Computed values

crystal & space group & theory & E$_{f}$ [eV atom⁻¹] \\
\hline
HgB$_{2}$Se$_{2}$ & R$\bar{3}$m, no. 166 & HSE06+D3 & -0.16 \\
Cs6CdTl6Ge6 & R-3 & GGA-PBEsol & -0.12 \\